Crystal	System	Theory	Remark	Result
MoCl5(a) → MoCl4(a) + Cl(a) on the Mo(110) surface with a preadsorbed oxygen density of 10.7 atoms/nm²	simulation cell of 1.12 nm² in the surface plane	harmonic transition-state theory on RPBE//rev-vdW-DF2	the layer rearranges into a higher form than its reference, and a lower one may exist; it may split as it lands; the layer has a lower arrangement that the search missed; further bonds break past the saddle	log10 of the forward rate constant in s⁻¹ (200 °C) 6.1; log10 of the forward rate constant in s⁻¹ (300 °C) 7.3; log10 of the forward rate constant in s⁻¹ (400 °C) 8.2
surface reaction MoOBr2(ads) → MoBr2(ads) + O(ads) on the Mo/N-terminated (001) plane of β-Mo2N	-	harmonic transition-state theory on optB88-vdW//rev-vdW-DF2	the same calculation in rev-vdW-DF2 missed its lab check on barriers	log10 of the forward rate constant in s⁻¹ (200 °C) 5.0; log10 of the forward rate constant in s⁻¹ (300 °C) 6.4; log10 of the forward rate constant in s⁻¹ (400 °C) 7.3; log10 of the backward rate constant in s⁻¹ (300 °C, per site at unit coverages) 7.6
F transfer from adsorbed Al(N(CH3)2)3F to the Al-terminated Al3Ti(110) surface to leave adsorbed Al(N(CH3)2)3	-	harmonic transition-state theory on r²SCAN+rVV10//rev-vdW-DF2	the same calculation in rev-vdW-DF2 missed its lab check on barriers	log10 of the forward rate constant in s⁻¹ (200 °C) 8.1; log10 of the forward rate constant in s⁻¹ (300 °C) 9.1; log10 of the forward rate constant in s⁻¹ (400 °C) 9.8; log10 of the backward rate constant in s⁻¹ (300 °C, per site at unit coverages) 7.6
SiClF* → SiCl* + F* on the Si-terminated C54-TiSi2(111) surface	-	harmonic transition-state theory on optB88-vdW//rev-vdW-DF2	the same calculation in rev-vdW-DF2 missed its lab check on barriers	log10 of the forward rate constant in s⁻¹ (200 °C) 3.7; log10 of the forward rate constant in s⁻¹ (300 °C) 5.2; log10 of the forward rate constant in s⁻¹ (400 °C) 6.4; log10 of the backward rate constant in s⁻¹ (300 °C, per site at unit coverages) 8.7
elementary step CH2CCH* + * → CHCCH* + H* on W(110)	-	harmonic transition-state theory on r²SCAN+rVV10//rev-vdW-DF2	the same calculation in rev-vdW-DF2 missed its lab check on barriers	log10 of the forward rate constant in s⁻¹ (200 °C) 5.7; log10 of the forward rate constant in s⁻¹ (300 °C) 7.0; log10 of the forward rate constant in s⁻¹ (400 °C) 7.9; log10 of the backward rate constant in s⁻¹ (300 °C, per site at unit coverages) 2.6
reaction Ir(cyclo[CCHCHCHCH])(CO)2* → Ir(CO)2* + cyclo[CCHCHCHCH]* on Si-terminated IrSi(011) (axes b < a < c)	-	harmonic transition-state theory on r²SCAN+rVV10//rev-vdW-DF2	the same calculation in rev-vdW-DF2 missed its lab check on barriers	log10 of the forward rate constant in s⁻¹ (200 °C) 4.5; log10 of the forward rate constant in s⁻¹ (300 °C) 6.1; log10 of the forward rate constant in s⁻¹ (400 °C) 7.3; log10 of the backward rate constant in s⁻¹ (300 °C, per site at unit coverages) 2.5
O atom transfer from adsorbed CH3CH(O)CHN(CH2)CH2 to the Si-terminated NiSi2(111) surface, leaving CH3CHCHN(CH2)CH2*	-	harmonic transition-state theory on rev-vdW-DF2	this method missed its lab check on barriers	log10 of the forward rate constant in s⁻¹ (200 °C) 2.9; log10 of the forward rate constant in s⁻¹ (300 °C) 4.8; log10 of the forward rate constant in s⁻¹ (400 °C) 6.2
the reaction Mo(OH)* + H* → Mo* + H2O* on Si-terminated hexagonal MoSi2(10-11)	-	harmonic transition-state theory on rev-vdW-DF2	this method missed its lab check on barriers; the saddle is only one stage's, and another may be higher; DFT didn't follow the whole path	log10 of the forward rate constant in s⁻¹ (200 °C, per site at unit coverages) -7.2; log10 of the forward rate constant in s⁻¹ (300 °C, per site at unit coverages) -3.8; log10 of the forward rate constant in s⁻¹ (400 °C, per site at unit coverages) -1.4; log10 of the backward rate constant in s⁻¹ (300 °C, per site at unit coverages) 10.5